First-principles data

Formula & Space group & Method & Result \\
\hline
rhombohedral In2Fe3S2 & R-3m & r²SCAN & unscreened plasma energy of free electrons 3.49 eV; least unscreened plasma energy over polarisations 2.48 eV; lowest plasmon 15.44 eV; sunlight absorbed by an opaque piece 51 %; daylight through a 10 nm film 38 %; width of hyperbolic range 0.00 eV \\
tetragonal Pt4Pd3Ir & I4/mmm & r²SCAN & interband ε2 (3 eV) 11; interband ε2 (5 eV) 4.4 \\